Simulation summary

Task: estimate the PBE+D3(BJ) result for a sheet of SnSSe (C2/m) (1 layer).
Answer: electron affinity 5.29 eV

Q: What does DFT-PBE give for the (010) face of CdSb4 (P21/c) (12.1 Å film)?
A: The electron affinity is 4.33 eV.

Task: estimate the DFT-PBEsol result for a (100) film of Y2O3 (about 11 Å thick, with S for the outermost O).
Answer: electron affinity 3.19 eV

Q: What does DFT-PBEsol give for the (110) face of BiNbTe4 (Imma) (5.7 Å film)?
A: The electron affinity is 4.58 eV.

Q: What does hybrid DFT (HSE06) give for the (010) surface of Mg2SnS3 (Immm) (5.5 Å film)?
A: The electron affinity is 2.47 eV.

Q: What does DFT (LDA) give for the (11-20) surface of Zn5S3Se2 (R3m) (7.6 Å film)?
A: The electron affinity is 3.80 eV.

Q: What does HSE06@PBE give for a sheet of HfSSe (C2/m) (3 layers)?
A: The electron affinity is 4.88 eV.

Task: estimate the DFT (r2SCAN) result for a sheet of ScInSe3 (P3m1) (1 layer) (remark: doubtful).
Answer: electron affinity 3.80 eV

Q: What does DFT-PBEsol give for the (11-20) face of ordered CdS0.5Se0.5 (P3m1) (4.3 Å film)?
A: The electron affinity is 3.69 eV.

Task: estimate the DFT (LDA) result for the (10-10) surface of InGaAlAs3 (P63mc) (3.5 Å film).
Answer: electron affinity 3.73 eV

Q: What does HSE06@PBE give for the (11-20) surface of CuPt-ordered InGaP2 (R3m) (7.9 Å film)?
A: The electron affinity is 3.87 eV.

Task: estimate the HSE06@PBE result for a sheet of ZrSSe (P3m1) (4 layers) (remark: doubtful).
Answer: electron affinity 4.90 eV

Task: estimate the PBE+D4 result for the (100) face of ordered InAs0.5Sb0.5 (Pmn21) (4.5 Å film).
Answer: electron affinity 3.66 eV

Task: estimate the SCAN result for the (10-10) surface of wurtzite AlN (P63mc) (8.1 Å film).
Answer: electron affinity 2.86 eV
Measurements on AlN (wurtzite, P63mc) find an electron affinity of 1.9 eV (298 K).

Task: estimate the revPBE+D3(BJ) result for the (11-20) face of GaAlO3 (R-3) (4.9 Å film).
Answer: electron affinity 4.62 eV

Q: What does hybrid DFT (HSE06) give for the (11-20) face of ordered PbS0.5Se0.5 (R-3m) (4.2 Å film)?
A: The electron affinity is 2.94 eV.

Task: estimate the HSE06@PBE result for a sheet of HfZrSn2S8 (Pm) (1 layer).
Answer: electron affinity 4.92 eV

Task: estimate the PBE0@PBE result for the (100) surface of KLaPdO3 (C2/m) (6.5 Å film).
Answer: electron affinity 1.77 eV

Task: estimate the WC result for the (11-20) face of ordered Mg0.75Zn0.25O (P3m1) (4.9 Å film).
Answer: electron affinity 2.79 eV

Q: What does PBE+rVV10L give for the (0001) face of MgGeO3 ilmenite (13.8 Å film)?
A: The electron affinity is 2.06 eV.

Task: estimate the HSE06@PBE result for the (110) face of β-GaN (15.9 Å film).
Answer: electron affinity 3.82 eV
As measured, GaN (P63mc) has an electron affinity of 4.1 eV (n-type).

Task: estimate the DFT-PBEsol result for the (010) surface of Al5P2As2Sb (Imm2) (4.0 Å film).
Answer: electron affinity 3.72 eV

Q: What does HSEsol give for the (010) face of sinoite (Si2N2O) (11.0 Å film)?
A: The electron affinity is 3.01 eV.

Task: estimate the DFT-PBE result for the (0001) surface of corundum-type In2O3 (R-3c) (4.9 Å film).
Answer: electron affinity 4.48 eV
Measurements on In2O3 (Ia-3) find an electron affinity of 4.5 eV.

Task: estimate the PBE0@PBE result for Va(Zr)^{0} in a sheet of ZrPI (36-atom cell) (remark: doubtful).
Answer: electron affinity 4.27 eV

Q: What does r2SCAN+rVV10 give for a sheet of alpha-PbO (1 layer)?
A: The electron affinity is 1.78 eV.

Q: What does DFT (r2SCAN) give for the (10-10) face of InN (6.1 Å film)?
A: The electron affinity is 4.49 eV.
In experiments on InN (P63mc), the electron affinity is 5.8 eV (approximate).

Q: What does HSE06@PBE give for the (100) surface of SnCO4 (I-4) (9.7 Å film)?
A: The electron affinity is 5.96 eV.

Q: What does DFT-PBEsol give for a sheet of Hf4Zr2Se7S5?
A: The electron affinity is 5.18 eV.

Q: What does PBE0@PBE give for a sheet of BiOBr?
A: The electron affinity is 4.27 eV.

Q: What does HSE06@PBE give for the (11-20) face of InGaAlP3 (P3m1) (5.9 Å film)?
A: The electron affinity is 4.69 eV.

Q: What does TPSS give for the (11-20) face of SnGe4SeTe4 (R3m) (4.2 Å film)?
A: The electron affinity is 3.88 eV.